First-principles data

Compound & Space group & Method & Result \\
\hline
MnFeCo2P2 & Pmn2_1 & DFT-PBE & formation energy -0.59 eV/atom \\
CsCl-type TlI & Pm-3m & an optimally tuned hybrid (PBE-based) & tuned SR EXX fraction 35.1 %; Wannier spread Ω of the orbital used for tuning 4.53 Å² \\
Rb2Ag2SiTe4 & Ibam & r²SCAN+rVV10 & formation energy -0.57 eV/atom \\
K2TeI6 & I4/m & DFT-r2SCAN & mean atomic volume 43.4 A^3/atom \\